{"formula": "ZrTa", "sg": "Cmmm", "xc": "LDA+SOC", "density of states at the Fermi level [states/eV per atom]": 1.701, "mean Fermi velocity [10⁵ m/s]": 4.309}
{"formula": "CoPt3AgCd3", "sg": "P4mm", "case": "on the lattice of CoAu3AgCd3", "xc": "WC", "net moment [μB per atom]": 0.2}